Q: What does HSE06 give for MgCd2Zn3S6 (space group P3m1) (P3m1 order with 21% unlike pairs)?
A: The volume is 22.2 Å³/atom.

Task: estimate the MACE-MPA-0 (machine-learned potential) result for Ti5Co6Cu (space group Immm) (-1.5% uniaxial strain along [001]).
Answer: volume 12.8 Å³/atom